Task: estimate the r2SCAN result for Ga3IrSr (space group No. 63).
Answer: density 8.11 g/cc, energy relative to competing phases 21 meV atom⁻¹, cohesive energy 4.07 eV per atom and N(EF) 0.44 per eV per atom

Task: estimate the r2SCAN result for Au15CuPd20 (space group No. 12) (NSP calculation).
Answer: density 14.90 g/cc, cohesive energy 3.87 eV per atom and N(EF) 0.852 per eV per atom

In experiments on ZnSO4 (Pnma), the cohesive energy is 2389 kJ/mol, or 4.1267 eV per atom (enthalpy of atomisation at 298.15 K). In experiments on ZnSO4 (zinkosite, Pnma), the density is 3.883 g/cm³ (298 K).
Q: What does r2SCAN+rVV10 give for ZnSO4 (space group I-4)?
A: The density is 3.15 g/cc, the energy relative to competing phases is 44 meV atom⁻¹ and the cohesive energy is 4.23 eV per atom.

Measurements on CuInTe2 (I-42d) find a density of 6.1 g/cm³ (chalcopyrite) and a cohesive energy of 2.78 eV per atom (mass spectrometry).
Task: estimate the r2SCAN+rVV10 result for chalcopyrite copper indium ditelluride.
Answer: density 6.04 g/cc, energy relative to competing phases -27 meV atom⁻¹ and cohesive energy 3.28 eV per atom

Task: estimate the r2SCAN result for Ho5In2Te2 (space group Cmce).
Answer: density 8.69 g/cc, energy relative to competing phases -5 meV atom⁻¹ and N(EF) 0.45 per eV per atom

Task: estimate the r2SCAN+U result for V2Zn4O9 (space group No. 4).
Answer: density 4.67 g/cc and energy relative to competing phases 8 meV atom⁻¹

Q: What does r2SCAN+rVV10 give for NiAl31Bi16Sb16 (space group C2)?
A: The density is 5.30 g/cc, the energy relative to competing phases is 66 meV atom⁻¹, the cohesive energy is 3.30 eV per atom and the N(EF) is 0.00 per eV per atom.

Q: What does r2SCAN give for PtRbSi (space group No. 62)?
A: The density is 5.28 g/cc, the energy relative to competing phases is 134 meV atom⁻¹, the cohesive energy is 4.13 eV per atom and the N(EF) is 0.29 per eV per atom.

Q: What does r2SCAN give for antiperovskite InLa3O?
A: The density is 6.91 g/cc, the energy relative to competing phases is -64 meV atom⁻¹, the cohesive energy is 5.00 eV per atom and the N(EF) is 0.53 per eV per atom.

Measurements on CaZnOS (P63mc) find a density of 3.66 g/cm³ (hexagonal, calculated from lattice parameters).
Task: estimate the r2SCAN+rVV10 result for calcium zinc oxysulfide (space group No. 186).
Answer: density 3.74 g/cc, energy relative to competing phases 9 meV atom⁻¹ and cohesive energy 4.57 eV per atom

Experimentally, Cs2Pd3S4 (C2/m) has a density of 5.07 g/cm³ (X-ray).
Task: estimate the r2SCAN result for Cs2Pd3S4 (space group Fmmm).
Answer: density 4.87 g/cc, energy relative to competing phases -97 meV atom⁻¹ and cohesive energy 3.73 eV per atom

In the lab, FeCu2GeSe4 (I-42m) shows a density of 5.47 g/cm³ (tetragonal, calculated from X-ray cell).
Q: What does r2SCAN give for stannite-type FeCu2GeSe4?
A: The density is 5.48 g/cc, the energy relative to competing phases is 13 meV atom⁻¹ and the cohesive energy is 3.63 eV per atom.